DFT results

At the transition-state theory on HSE06-D3(BJ)//r²SCAN+rVV10 level, the reaction SiH3Cl → SiH3* + Cl* (opening one of the surface's Si-O bonds) on dehydrated a-SiO2 (1.4 free OH nm⁻², strained and exposed Si) (lateral cell area 1.45 nm², under 10 Pa of gas) (remark: r2SCAN+rVV10 missed its lab check on sticking probabilities; an unconfirmed saddle; one patch of a glass that a learned potential made; the slab has a lower form; with estimated vibrations) shows a Arrhenius activation energy of the reaction from the adsorbed state (250 °C) of 0.31 eV, a log10 of the rate constant of the reaction from the adsorbed state in s⁻¹ (250 °C) of 8.9, a log10 of the reverse rate constant in s⁻¹ (250 °C) of 1.8 and a log10 of the forward rate per site in s⁻¹, ignoring the reverse reaction (250 °C) of 1.8.